DFT results

## bare Mo(110), C atom (in CH3; bonded to 3 H, and to 3 Mo of the surface; one of 2 alike) of reacted InMe3 (split into CH3In (on Mo) and 2 × CH3 (on Mo)), coverage 0.89 per nm²
RPBE ΔSCF on r2SCAN+rVV10 geometries results
remark: its lab check passed, but had no case like this; other products may be lower
core-level C 1s binding energy (from the Fermi level, calibrated to one measured line): 284.25 eV

## a-SiO$_2$ (4.1 OH/nm²), C atom (bonded to 2 N, and to Si of the surface) of intact adsorbed 1,3-dimethylimidazol-2-ylidene, 0.69 nm⁻² coverage
r2SCAN ΔSCF on r2SCAN+rVV10 geometries results
remark: its lab check passed, but had no case like this; one small patch, and a learned potential made the glass; the surface is metastable, as it has a lower form; at best metastable, as a reacted form is lower
core-level C 1s binding energy (from the vacuum level of the adsorbate-free surface, calibrated to one measured line): 292.12 eV

## Ru(0001), with a full layer of H in fcc hollows, C atom (bonded to H and 2 N; C-N 1.33 to 1.35 Å) of intact adsorbed 1,2,4-triazole, coverage 0.99 per nm²
r2SCAN ΔSCF on r2SCAN+rVV10 geometries results
remark: its lab check passed, but had no case like this
core-level C 1s binding energy (from the Fermi level, calibrated to one measured line): 285.95 eV

## amorphous HfO2 with 6.7 OH per nm², C atom (bonded to 2 H, C and S) of intact adsorbed BuSH, coverage 0.84 per nm²
PBEsol ΔSCF on r2SCAN+rVV10 geometries results
remark: its lab check passed, but had no case like this; one small patch, and a learned potential made the glass
core-level C 1s binding energy (from the vacuum level of the adsorbate-free surface, calibrated to one measured line): 290.14 eV